hybrid DFT (HSE06) predicts that an Ag dopant on a Hf site in monoclinic hafnium oxide [No. 14] (charge 0, spin 1/2, about C1 symmetry, nucleus: Hf with 7 O at 2.04 to 2.25 Å, 3.48 Å from the atom with the most spin) has a N↑ − N↓ in the atom's Voronoi cell of -0.001 electrons and a d contribution to the site's PAW-sphere spin magnetisation of -0.002 electrons.